Calculated properties

Compound	Case	Theory	Remark	Segregation energy from a substitutional site in bulk Ru (negative if bound) (most stable site) [eV]
Ni atom at the [1-100]-axis symmetric tilt grain boundary on the (11-24) plane of hcp Ru	Γ = 1/0.65 atoms/nm²	RPBE	the same calculation in r2SCAN missed its lab check	-0.34